Computed values

With rev-vdW-DF2, we obtain for LaZn3Si2 (P6/mmm, #191) (initial space group P63/m) (remark: doubtful: it includes the strain energy of another functional's geometry) a formation enthalpy of -0.18 eV/atom. With DFT (PBE), we obtain for NaCuCl2 (P4/mmm, #123) a formation enthalpy of -0.99 eV/atom. With WC, we obtain for CaCdGe (P-62m, #189) (remark: doubtful: it includes the strain energy of another functional's geometry) a formation enthalpy of -0.54 eV/atom. With RPBE, we obtain for RuCuAl (F-43m, #216) a formation enthalpy of 0.21 eV/atom.